DFT results

Compound; Symmetry; Case; Functional; Remark; DOS at EF [states/(eV atom)]
tetragonal Ru2Al3; I4/mmm, no. 139; freestanding nanowire (growth direction [100], diameter 1.34 nm), modeled as a periodic Al19Ru13 cell of 32 atoms; PBEsol on rescaled r²SCAN geometries; its moments gain little, and may vanish with more k-points; 0.489